DFT results

According to DFT (PBEsol), Ga4B3P7 (Cm) (-1.5% uniaxial strain along [001]) has a calculated lowest direct bandgap of 0.712 eV.
At the DFT (r2SCAN) level, Rb2PbPBr (Cmmm) shows a mass density of 4.164 g/cm³, a ⟨d_NN⟩ of 3.044 angstrom, a lattice parameter along the a axis of 6.707 angstrom, a b-axis lattice constant of 10.80 angstrom, a lattice constant c of 5.383 angstrom and an average distance from the Rb site to its 8 nearest neighbors of 3.624 angstrom.
According to optB88-vdW, TiSnAs2Te2 (Imm2) has an average DOS within approximately ±0.2 eV of the Fermi level of 0.598 states/eV per atom.
According to hybrid DFT (HSE06), Cs2TiPCl (P-6m2) has a max. atomic spin moment m_s of 1.309 μ_B.
At the DFT (PBE) level, WMoO6 (P21/m) (+2% biaxial strain in the (001) plane) shows a calculated lowest direct bandgap of 0.162 eV.
At the DFT (PBE) level, SiGe (Pmma) (-0.8% uniaxial strain along [001]) shows a volume of 22.0 Å^3/atom.
At the PET-MAD-S 1.6 (machine-learned potential) level, Ag4GeCS6 (Cm) shows an E_form of -0.08 eV per atom.
At the DFT (r2SCAN) level, YScInN3 (Imm2) shows a mass density of 6.204 g/cm³ and a ⟨d_NN⟩ of 2.303 angstrom.
According to DFT (r2SCAN), K3CoF5 (I4/mcm) has a magnetization M of 0.33 μB/atom.
At the DFT (LDA) level, GeSi2N4 (Pm) (-1.2% biaxial strain in the (100) plane) shows a first-shell Si bond distance (max.) of 1.748 angstrom and a strain along the (100) plane normal of 0.945 %.
According to DFT (LDA), HfZrNb3CN4 (Imm2) (-1% biaxial strain in the (001) plane) has an average DOS within approximately ±0.2 eV of the Fermi level of 0.408 states/eV per atom.
According to DFT (r2SCAN), normal spinel CoGa2O4 (remark: not the ground state) has a mass density of 6.011 g/cm³, a ⟨d_NN⟩ of 1.980 angstrom, a lattice parameter along the a axis of 8.339 angstrom and an average distance from the Ga site to its 6 nearest neighbors of 1.992 angstrom. Experiment gives it a = 8.307 Å (partly inverse spinel, inversion parameter 0.45).
According to r2SCAN+rVV10, CdSnS2 (P-6m2) (remark: doubtful: it includes the strain energy of another functional's geometry) has an E_form of -0.37 eV per atom.
According to GW (G0W0@PBE), GaScN2 (P3m1) (on the lattice of GaAlN2) has a calculated energy gap of 4.11 eV.
According to DFT (PBEsol), an ultrathin sheet of HfMoTe4 (-0.8% biaxial strain in its plane) has a ΔE vs. the undeformed cell of 1.425 meV/atom and an avg. in-plane σ_2D (tension > 0) of -0.682 N/m.
According to RPBE, ZrTi7N4 (Amm2) (-1% uniaxial strain along [001]) has an average DOS within approximately ±0.4 eV of the Fermi level of 0.542 states/eV per atom, a ΔE vs. the undeformed cell of 1.302 meV/atom and an axial stress under uniaxial loading (tensile positive) of -3.351 GPa.
According to r2SCAN+rVV10, C15 NbCr2 (+3% biaxial strain in the (001) plane) has a calculated energy gap of 0.00 eV.
At the DFT (PBE) level, NiCoIrAl3 (P4mm) shows an E_form of -0.71 eV per atom.
According to DFT (PBE), ZrTaSiGe (Pmmm) has a first-shell Si bond distance (max.) of 2.710 angstrom.
At the DFT (LDA) level, an ultrathin sheet of MoTe2 (+0.8% uniaxial strain in its plane, at right angles to a shortest lattice vector) (remark: without LO-TO splitting) shows a highest optical phonon frequency at Γ of 295 cm⁻¹.
At the DFT (PBE) level, Ta3As5 (P4/mmm) shows an average DOS within approximately ±0.2 eV of the Fermi level of 0.723 states/eV per atom.
According to DFT (PBEsol), Be2Ge (Fm-3m) (+0.75% biaxial strain in the (110) plane) has a volume of 12.8 Å^3/atom.
According to HSE06@PBE, LaPb2NbO6 (Amm2) has a calculated energy gap of 3.95 eV.
According to PET-OMat-S (machine-learned potential), AuCuCoSn (P3m1) has a volume of 17.5 Å^3/atom.